DFT results

At the optB88-vdW//r²SCAN+rVV10 level, the reaction RuO4 → RuO3* + O* at a full inhibitor layer of hexafluoroacetylacetone (enol) (bound by Hhfac → C5HO2F6* + ½ H2; 2.7 per nm²) on bare Cu(111) surface (slab cell with a surface area of 1.48 nm²) (remark: not checked against measurements; an unconfirmed saddle; the inhibitors move aside, over an unknown barrier) shows a TS energy relative to separated reactants of -1.61 eV, an activation barrier from the adsorbed state of 1.06 eV and an inhibitor-induced shift in transition-state energy (inhibited minus uninhibited surface, each at its best site) of 0.29 eV.